Simulation summary

We ran HSE06@PBE on AlBNP (P3m1) and found that its calculated smallest direct gap is 2.171 eV.

When CsLuTi2O6 (Amm2) (at 6 GPa) is calculated with r2SCAN meta-GGA, the calculated smallest direct gap is 3.185 eV.